reaction Ru(cyclo[CCHCHCHCH])(Cp)* → Ru(Cp)* + cyclo[CCHCHCHCH]* on Al/Ru-terminated RuAl(110) | optB88-vdW//rev-vdW-DF2 (remark: the same calculation in rev-vdW-DF2 missed its lab check; an adsorbate's ring lies on the surface, and has nearly left its metal; the barrier may be too low, as DFT didn't follow the whole path) | activation barrier from the adsorbed reactant 0.75 eV
NH₃(ads) → NH₂(ads) + H(ads) on Ru(101̄5) with 0.6 nm⁻² of preadsorbed para-cymene, 1.69 nm² cell, cymene: p-cymene | RPBE//rev-vdW-DF2 (remark: the barrier may be too high, as the path starts above the reactants' lowest state; the search may have missed a lower arrangement of the layer) | activation barrier from the adsorbed reactant 0.94 eV | reverse activation barrier from the separately adsorbed products 1.51 eV
reaction Ir(EtCp)(cod)* → Ir(cod)* + (EtCp)* on Ir(211) precovered with 7.7 CO per nm², 1.82 nm² cell, cod: 1,5-cyclooctadiene | r2SCAN+rVV10//rev-vdW-DF2 (remark: the same calculation in rev-vdW-DF2 missed its lab check on clean surfaces' barriers; DFT didn't follow the whole path) | activation barrier from the adsorbed reactant 0.91 eV
surface reaction CC(O)O_ads → CO₂_ads + C_ads over Rh(100) | r2SCAN+rVV10//rev-vdW-DF2 (remark: the same calculation in rev-vdW-DF2 missed its lab check) | activation barrier from the adsorbed reactant 0.37 eV
reaction MoH2Cp2* → MoHCp2* + H* on Mo(110) precovered with 1.7 (Cp) per nm², 1.75 nm² cell | r2SCAN+rVV10//rev-vdW-DF2 (remark: the same calculation in rev-vdW-DF2 missed its lab check on clean surfaces' barriers; an adsorbate's ring lies on the surface, and has nearly left its metal) | activation barrier from the adsorbed reactant 0.22 eV
oxygen loss from adsorbed CH₃CH(CH₃)O (CH₃CH(CH₃)O* → CH₃CHCH₃* + O*) on the Si/Ti-terminated C54-TiSi₂(131) slab with bulk axes a < b < c | RPBE//rev-vdW-DF2 | activation barrier from the adsorbed reactant 1.34 eV
the reaction MoH2Cp2* → MoHCp2* + H* on Si-terminated tetragonal MoSi2(112) precovered with 7.3 H per nm², 1.65 nm² cell | optB88-vdW//rev-vdW-DF2 (remark: the same calculation in rev-vdW-DF2 missed its lab check on clean surfaces' barriers; the surface itself rearranges) | activation barrier from the adsorbed reactant 0.64 eV
transfer of one chlorine atom from SiH₃Cl* to the surface, leaving SiH₃*, on NiSi(111) (Ni/Si-terminated, 1.7 preadsorbed CH₂CHCH₂/nm²), 1.16 nm² cell | RPBE//rev-vdW-DF2 (remark: the reactant is unbound in this method, so this means little) | activation barrier from the adsorbed reactant 0.28 eV
the reaction Ni(Me-amd)2* → Ni(Me-amd)* + Me-amd* on Al/Ni-terminated NiAl(110) precovered with 11.0 H per nm², 1.64 nm² cell, Me-amd: N,N'-dimethylacetamidinate | r2SCAN+rVV10//rev-vdW-DF2 (remark: the same calculation in rev-vdW-DF2 missed its lab check on clean surfaces' barriers; the barrier may be far too high, as the path may not begin at the reactant's lowest pose) | activation barrier from the adsorbed reactant 1.22 eV | energy of the transition state relative to the gas-phase reactant -2.20 eV
SiFCH₃* dissociation to CH₃* + SiF* on Mo₅Si₃(110)-Si | optB88-vdW//rev-vdW-DF2 (remark: the same calculation in rev-vdW-DF2 missed its lab check) | activation barrier from the adsorbed reactant 1.55 eV
the reaction SiH3N(CH3)2* → N(CH3)2* + SiH3* on Si-terminated Mo3Si(110) precovered with 5.9 I per nm², 1.35 nm² cell | r2SCAN+rVV10//rev-vdW-DF2 (remark: the same calculation in rev-vdW-DF2 missed its lab check on clean surfaces' barriers; the layer rearranges into a higher form than its reference, and a lower one may exist) | activation barrier from the adsorbed reactant 2.40 eV | energy of the transition state relative to the gas-phase reactant 1.99 eV
elementary step Cu(dmap)2* → Cu(CH₃N(CH₃)CH₂CH(CH₂)O)(dmap)* + H* over Al-terminated θ-phase CuAl₂(001) carrying 3.8 CH₃ nm⁻², 1.83 nm² cell, dmap: 1-dimethylamino-2-propoxide | optB88-vdW//rev-vdW-DF2 (remark: the same calculation in rev-vdW-DF2 missed its lab check on clean surfaces' barriers; the surface itself rearranges; the layer rearranges into a higher form than its reference, and a lower one may exist; a pose with a barely broken bond is lower; an adsorbed state may be short-lived; the search may have missed a lower arrangement of the layer) | activation barrier from the adsorbed reactant 1.54 eV
reaction Al(CH3CH(CH2)CH3)2(iPr-amd)* → Al(CH3CH(CH2)CH3)(iPr-amd)* + CH3CH(CH2)CH3* on Al-terminated Ni2Al3(10-11), iPr-amd: N,N'-diisopropylacetamidinate | rev-vdW-DF2 (remark: this method missed its lab check) | activation barrier from the adsorbed reactant 0.64 eV | energy of the transition state relative to the gas-phase reactant -1.00 eV
reaction AlCpCl* → AlCl* + (Cp)* on Al/Cu-terminated η2-CuAl(001) (axes b < c < a) | r2SCAN+rVV10//rev-vdW-DF2 (remark: the same calculation in rev-vdW-DF2 missed its lab check) | activation barrier from the adsorbed reactant 0.45 eV
*CCHNH → *CCHN + *H on the Co/Si-terminated CoSi₂(110) facet | rev-vdW-DF2 (remark: this method missed its lab check) | activation barrier from the adsorbed reactant 1.20 eV
fragmentation of Si(CH₃)₃(OC(CH₃)(CHC(CH₃)(O))) adsorbed on Ni(111) into the surface species Si(CH₃)₃ and 2,4-pentanedionate, acac: acetylacetonate | RPBE//rev-vdW-DF2 (remark: the reactant is unbound in this method, so this means little) | activation barrier from the adsorbed reactant 1.45 eV